First-principles data

Mn3HgTe4 [R3m]; r2SCAN+rVV10 (remark: not the ground state); hole mass (harmonic mean over directions): 0.148 m_e; largest spin moment on one atom: 4.645 μB
Na2AgI3 [Immm]; rMGGAC (remark: doubtful); hole mass (harmonic mean over directions): 1.277 m_e
CuAgF6 [P312]; HSE06 hybrid DFT; hole mass (harmonic mean over directions): 1.541 m_e; shear modulus (Hill average): 40.98 GPa; Young's modulus (Hill average): 103.9 GPa; elastic constant C11: 107.2 GPa; elastic constant C12: 44.55 GPa; elastic constant C13: 60.20 GPa
SrHfF6 [Fm-3m]; r2SCAN meta-GGA (remark: doubtful); hole mass (harmonic mean over directions): 6.219 m_e
AlPO2S2 [P1]; EV93; hole mass (harmonic mean over directions): 1.611 m_e
AlGaHgTeSe3 [P1]; DFT (PBEsol); hole mass (harmonic mean over directions): 0.259 m_e; shear modulus (Hill average): 18.99 GPa; Young's modulus (Hill average): 48.15 GPa; highest zone-centre vibration of the computed cell: 357.9 cm⁻¹; energy of mixing from HgGaAlTe4 and HgGaAlSe4 in the I-4 structure: 6.784 meV/atom; Poisson's ratio (Hill average): 0.268
RuTeSe [Pmn2_1]; r2SCAN meta-GGA; hole mass (harmonic mean over directions): 0.554 m_e
PtPdTiTe3Se3 [R3]; r2SCAN+rVV10 (remark: doubtful: the gap is so narrow that the bands may be inverted); hole mass (harmonic mean over directions): 0.947 m_e
SnSi2Ge3 [I-4m2]; r2SCAN meta-GGA; hole mass (harmonic mean over directions): 0.108 m_e
MgBaPH [P3m1]; DFT-LDA; hole mass (harmonic mean over directions): 0.556 m_e
Cu4SiGeS6 [Cm]; TASK (remark: doubtful: the gap is so narrow that the bands may be inverted); hole mass (harmonic mean over directions): 1.150 m_e
BiTlMgCl6 [P312]; rVV10+SOC (remark: doubtful: it relaxed to a cell whose proportions differ from the given one's by over 8%); hole mass (harmonic mean over directions): 2.171 m_e; shear modulus (Hill average): 6.64 GPa; Young's modulus (Hill average): 18.04 GPa; elastic constant C11: 41.08 GPa; elastic constant C12: 26.99 GPa
AuRb2Cs2I2Cl [P2/m]; MGGAC (remark: doubtful); hole mass (harmonic mean over directions): 2.216 m_e
Al5N3O3 [Pmm2]; r2SCAN meta-GGA (remark: doubtful); hole mass (harmonic mean over directions): 2.493 m_e
ZnCd3STe3 [Amm2]; HSE06 hybrid DFT; hole mass (harmonic mean over directions): 0.236 m_e
InLiRb2Br2Cl4 [P-1]; r2SCAN+D4 (remark: doubtful); hole mass (harmonic mean over directions): 2.078 m_e
SrSnSSe [Pmm2]; r2SCAN meta-GGA; hole mass (harmonic mean over directions): 0.139 m_e
Ag2Lu2Ba2SeS5 [Cm]; TM; hole mass (harmonic mean over directions): 0.537 m_e
KCsP2O4 [C2]; r2SCAN+D3(BJ) (remark: doubtful); hole mass (harmonic mean over directions): 3.889 m_e
PdCaF6 [Fm-3m]; EV93 (remark: doubtful); hole mass (harmonic mean over directions): 4.596 m_e
VCu3S3Te [R3m]; optB88-vdW; hole mass (harmonic mean over directions): 0.593 m_e
Mg2SrCs2S4 [C2/m]; DFT-LDA (remark: doubtful); hole mass (harmonic mean over directions): 0.970 m_e
CsRbBr2F2 [I4mm]; optPBE-vdW; hole mass (harmonic mean over directions): 2.595 m_e; shear modulus (Hill average): 7.14 GPa; Young's modulus (Hill average): 19.15 GPa; elastic constant C11: 29.22 GPa; elastic constant C12: 14.02 GPa
Pt2Sn2S4TeSe3 [Cm]; rev-vdW-DF2 (remark: doubtful); hole mass (harmonic mean over directions): 0.611 m_e